First-principles data

La2FeHfS6 (Fm-3m) | SevenNet-0 (machine-learned potential) (remark: without LO-TO splitting) | maximum zone-center phonon frequency (no LO-TO splitting) 459 1/cm
SnHfSr2O6 (C2/m, monoclinic) | PBE | enthalpy of formation -2.82 eV/atom
Mn2Pb2Te5 (P-3m1, trigonal) | rVV10 | enthalpy of formation -0.16 eV/atom
Si2CGe (P3m1, trigonal), at 6 GPa | PET-MAD-S 1.6 (machine-learned potential) | mean atomic volume 14.4 Å^3/atom